Computed values

Crystal & System & Theory & Remark & Highest harmonic wavenumber of the defect's atoms, with the host held [cm-1] & Bader charge of that N [e] \\
\hline
N on O's site in amorphous InGaZnO4 of low density (4.75 g/cm³) & charge -1, as a nitride ion, with N bonded to Ga at 1.82 Å, In at 2.06 Å, In at 2.09 Å & DFT (r2SCAN) & a learned potential made the glass & 758 & -1.60 \\